First-principles data

dissociation of an isolated InOBr molecule into InO and Br⁻ upon capture of a free electron by CCSD(T)//ωB97X-D3(BJ) (remark: not checked against measurements) -> thermodynamic threshold energy at 0 K -0.44 eV
gaseous GeHBr⁻, doublet, anion of: bromogermylene by ωB97X-D3(BJ) -> zero-point vibrational energy 0.165 eV
a-InGaZnO (In:Ga:Zn = 2:2:1), mean spectrum of 8 random O atoms, defect-free quenched configuration #3, spectral broadening 1 eV, measured ZnO peak used as the energy calibration standard by LAK with a full core hole on r2SCAN geometries (remark: not checked against measurements; a learned potential made the glass) -> oxygen K-edge photoabsorption cross section at peak 1 of 2 0.94 Mb, peak absorption cross section at the oxygen K edge (2nd peak out of 2) 0.67 Mb
atomic B adsorbed on Si-terminated CoSi2(111) by rev-vdW-DF2 -> net Bader charge of the adsorbate -0.78 e, ΔΦ upon adsorption (1 adsorbate per 1.12 nm²) -0.15 eV, highest harmonic wavenumber of the adsorbate 579 cm-1
chlorine-passivated Si(100)-2×1 surface with one chlorine atom on each dimer atom, etch step (*Ge)2(*GeCl)SiCl + HCl(g) → (*Ge)(*GeCl)SiCl2 + *GeH (HCl breaking the Si-Ge back bond; Ge in place of three of the site's Si neighbours), simulation box with 1.18 nm² in-plane area by RPBE//r2SCAN+rVV10 (remark: r2SCAN+rVV10 missed its lab check on barriers; a higher saddle may lie on the way) -> intrinsic activation barrier (referenced to the adsorbed reactants) 2.29 eV, transition state energy E$_{TS}$ referenced to the free reactants 2.34 eV, activation energy of the reverse reaction 1.32 eV, overall reaction barrier, taken as the greatest climb from any state to one after it 2.34 eV
gas-phase dissociative ionization e⁻ + SiCl2(NEtMe) → SiCl2 + NEtMe⁺ (rearranged) + 2 e⁻ by B2GP-PLYP-D3(BJ)//ωB97X-D3(BJ) (remark: not checked against measurements) -> thermodynamic threshold energy at 0 K 7.49 eV
isolated V⁰–Ag⁰ atom pair, lowest state found, impact parameter b = 0, vs. E$_{cm}$ by scalar-relativistic Hartree-Fock (remark: not checked against measurements) -> distance of closest approach at 1000 eV 0.602 Å, distance of closest approach at 3000 eV 0.4174 Å
gas-phase dissociative electron attachment e⁻ + HfCl3(NEtMe) → HfCl3 + NEtMe⁻ by ωB97M-V//ωB97X-D3(BJ) (remark: not checked against measurements) -> thermodynamic threshold energy at 0 K 3.65 eV